Simulation summary

When Al4AuGdGe2 in R-3m, #166 is calculated with r2SCAN, the Re ε_r at 633 nm wavelength is 13 and the optical dielectric constant (imaginary part, 633 nm) is 18.
We ran r2SCAN on CNPTi3 in P-3m1, #164 and found that its Re ε_r at 633 nm wavelength is -5.0 and its optical dielectric constant (imaginary part, 633 nm) is 18.
When CGaNZr3 in P-3m1, #164 is calculated with r2SCAN, the Re ε_r at 633 nm wavelength is 1.1 and the optical dielectric constant (imaginary part, 633 nm) is 20.
When ScZrZn2 in P4/mmm is calculated with r2SCAN, the Re ε_r at 633 nm wavelength is 3.7 and the optical dielectric constant (imaginary part, 633 nm) is 23.
We ran r2SCAN on Nb3Te2 in P21/m, #11 and found that its Re ε_r at 633 nm wavelength is 6.9 and its optical dielectric constant (imaginary part, 633 nm) is 20.
We ran r2SCAN on Mg6Pd2Cu in P-3m1 and found that its Re ε_r at 633 nm wavelength is -8.9 and its optical dielectric constant (imaginary part, 633 nm) is 15.
We ran r2SCAN on Mg6ZnSn in P4/mmm and found that its Re ε_r at 633 nm wavelength is -22 and its optical dielectric constant (imaginary part, 633 nm) is 19.
We ran r2SCAN on GeIrLaSi in Cmcm, #63 and found that its Re ε_r at 633 nm wavelength is 1.8 and its optical dielectric constant (imaginary part, 633 nm) is 15.
When AsNiSnSr in Cmcm, #63 is calculated with r2SCAN, the Re ε_r at 633 nm wavelength is -0.14 and the optical dielectric constant (imaginary part, 633 nm) is 15.
We ran r2SCAN on MgNi3Si2 in P63/mmc, #194 and found that its Re ε_r at 633 nm wavelength is -5.0 and its optical dielectric constant (imaginary part, 633 nm) is 14.
When AuFe4Rh5 in P4/mmm, #123 is calculated with r2SCAN, the Re ε_r at 633 nm wavelength is 3.5 and the optical dielectric constant (imaginary part, 633 nm) is 31.
When Bi3Sb2Te2 in C2/m, #12 is calculated with r2SCAN+rVV10, the Re ε_r at 633 nm wavelength is 8.7 and the optical dielectric constant (imaginary part, 633 nm) is 35.